Calculations on the initial uptake of tricarbonyl(trimethylenemethane)ruthenium after the inhibitor butanethiol (100 Pa; a layer with a one-molecule gap in each cell wherever it stays) on bare TiN(100) versus amorphous SiO$_2$ with 4.1 OH per nm² (precursor supplied at 10 Pa) with transition-state theory on r²SCAN+rVV10 (no better than guessing on published processes) (remark: this method missed its lab check on sticking probabilities; first steps on ideal surfaces, not a film's selectivity; one patch of a glass that a learned potential made; the limits are for a further step that takes 1 s or no time; the reference surface relaxed to a lower form; the slab has a lower form; this approach missed its lab check on selectivity; uptake on TiN(100) is rough) yield a lower limit of log10 of the uptake rate on TiN(100) over that on SiO2 (250 °C) of -20.4, a lower limit of log10 of the uptake rate on TiN(100) over that on SiO2 (350 °C) of -17.2, a upper limit of log10 of the uptake rate on TiN(100) over that on SiO2 (250 °C) of -18.9 and a upper limit of log10 of the uptake rate on TiN(100) over that on SiO2 (350 °C) of -14.0.